Calculated properties

| Formula | Space group | Case | Method | Mean nearest-neighbour distance [Å] | Film thickness (nucleus to nucleus) [Å] | Smallest interatomic separation [Å] |
|---|---|---|---|---|---|---|
| ZnCaOS | P63mc, hexagonal | (11-20) face, 7.5 Å film | HSE06 | 2.044 | 5.902 | 1.827 |